DFT results

orthorhombic Ge₂Si₂TiV [F222, No. 22] was studied in PBEsol, where its heat of formation equals -0.47 eV/atom. cubic HfO₆SnSr₂ [Fm3̄m, No. 225] was studied in PBEsol, where its heat of formation equals -2.86 eV/atom. tetragonal FeNd₂O₄ [I4/mmm, No. 139] was studied in r2SCAN (remark: doubtful: it includes the strain energy of another functional's geometry), where its heat of formation equals -2.92 eV/atom. monoclinic LiNaO₄ [P2/m, No. 10] was studied in PBEsol, where its heat of formation equals -0.87 eV/atom. Within PBEsol, Cd2HgZnSe4 [P3m1] (remark: doubtful: it includes the strain energy of another functional's geometry) is found to have a heat of formation of -0.48 eV/atom. Within r2SCAN, orthorhombic As₃Ga₅P₂ [Imm2, No. 44] is found to have a heat of formation of -0.48 eV/atom. orthorhombic B₂InSb₃ [Imm2, No. 44] was studied in PBE+D3 (remark: doubtful: it includes the strain energy of another functional's geometry), where its heat of formation equals 0.38 eV/atom. Au3Bi2Sn [C2/m] was studied in PBE+D3 (remark: doubtful: it includes the strain energy of another functional's geometry), where its heat of formation equals 0.05 eV/atom.